Calculated properties

IrPtZnAl (space group P4mm); DFT (r2SCAN); R(450 nm): 46 %; R(550 nm): 51 %; R(633 nm): 56 %; R(650 nm): 56 %
SrMnO(BO3) (space group No. 62); r²SCAN+U; strontium electric field gradient (Vzz): 7.83 ×10²¹ V/m²; electric field gradient asymmetry η at the strontium nucleus: 0.43; magnitude of e²qQ/h at the Sr site: 57.8 MHz; highest zero-field quadrupole resonance frequency of the Sr nuclei: 9.48 MHz; manganese electric field gradient (Vzz): -4.30 ×10²¹ V/m²; electric field gradient asymmetry η at the manganese nucleus: 0.69
KNaPu2Br8 (space group No. 10); r²SCAN+U; magnetization M: 0.0 μ_B/atom
Fr2TlCuF6 (space group No. 225); DFT (r2SCAN); closest Cu–F contact distance: 1.92 Å; closest Tl–F contact distance: 2.65 Å; closest Fr–F contact distance: 3.25 Å
K2In3GaBr6 (space group C2/m); DFT (r2SCAN); non-SOC r2SCAN band gap: 2.23 eV
ordered Hf0.75Ti0.25O2 (space group No. 2); DFT (r2SCAN); energy separation ΔE to the next valence band: 0.06 eV
Mg3Ni9C2P (space group No. 164); DFT (r2SCAN); mean Bader basin volume V_Bader of Mg: 5.7 Å3; mean Bader basin volume V_Bader of Ni: 14.2 Å3; mean Bader basin volume V_Bader of C: 8.1 Å3; mean Bader basin volume V_Bader of P: 16.2 Å3
Ag2PdBr4 (space group No. 64); r²SCAN+rVV10; E_f: -0.4 eV atom⁻¹
ordered MnI1.5Cl0.5 (space group No. 12); r²SCAN+U+rVV10; ΔE_hull: 21 meV/atom; ρ: 4.50 g/cc; DFT+SOC formation energy: -1.010 eV atom⁻¹
AgP2O6 (space group Cmcm); DFT (r2SCAN); electron effective mass along the a axis: 1.6 m_e; electron effective mass me* along the b direction: 3.6 m_e
Y6Co2Zn (space group Immm); DFT (r2SCAN); largest sphere-integrated spin magnetic moment: 1.21 μB
La2Pd4GeSb3 (space group P-4m2); DFT (r2SCAN); volume-normalized absorption cross section of a small nanosphere in water (400–700 nm): 19 μm²/μm³; volume-normalized absorption cross section of a small nanosphere in water (700–1350 nm): 8.1 μm²/μm³
Co2C (space group No. 58); DFT (r2SCAN); magnetization M: 0.0 μ_B/atom
MgZr2Rh3 (space group No. 123); DFT (r2SCAN); bulk modulus B: 146 GPa
C14H14CuN4O6 (space group No. 2); r²SCAN+rVV10; valence band effective density of states Nv at room temperature: 4.3e+20 cm⁻³; splitting between the top valence band and the next same-spin band: 0.43 eV; energy spacing ΔE between the α- and β-spin valence-band tops: 0.41 eV
Sc2CuIn (space group P4/mmm); DFT (r2SCAN); E_f: -0.4 eV atom⁻¹
C12H13NOS (space group No. 4); r²SCAN+rVV10; bulk-to-shear modulus ratio: 2.03; longitudinal speed of sound: 3.53 km/s; vt: 1.92 km/s; average sound velocity: 2.15 km/s; Debye characteristic temperature: 303 K; minimum lattice thermal conductivity: 0.92 W/mK
Zr5Rh (space group No. 65); DFT (r2SCAN); E_f: -0.2 eV atom⁻¹
CaIrZnAl (space group No. 36); DFT (r2SCAN); magnitude of e²qQ/h at the Zn site: 17.2 MHz; highest zero-field quadrupole resonance frequency of the Zn nuclei: 4.90 MHz; aluminum electric field gradient (Vzz): 3.19 ×10²¹ V/m²; electric field gradient asymmetry η at the aluminum nucleus: 0.26; magnitude of e²qQ/h at the Al site: 11.3 MHz; highest zero-field quadrupole resonance frequency of the Al nuclei: 3.35 MHz
C15H15Br2Cu2N3O3 (space group P-1); hybrid DFT (HSE06); calculated band gap Eg: 2.3 eV
Sr2Ag2NiO2Se2 (space group I4/mmm); DFT (r2SCAN); mean Bader basin volume V_Bader of Ag: 19.0 Å3; mean Bader basin volume V_Bader of Sr: 16.8 Å3; mean Bader basin volume V_Bader of Ni: 10.5 Å3; mean Bader basin volume V_Bader of O: 13.1 Å3; mean Bader basin volume V_Bader of Se: 27.4 Å3
Y3SiTe2 (space group No. 15); r²SCAN+rVV10; average Y Bader charge: 1.70 e; average Si Bader charge: -2.18 e; average Te Bader charge: -1.46 e
CaTi(PO4)2 (space group No. 164); DFT (r2SCAN); number of electrons in occupied 3d states per Ti atom: 1.9; occupied Ti 3d band center relative to the valence band maximum: -4.45 eV; number of electrons in occupied 3p states per P atom: 1.0; occupied P 3p band center relative to the valence band maximum: -5.15 eV; number of electrons in occupied 2p states per O atom: 5.0; occupied O 2p band center relative to the valence band maximum: -2.90 eV
LaRh4As3 (space group P4/mmm); DFT (r2SCAN); bulk modulus B: 128 GPa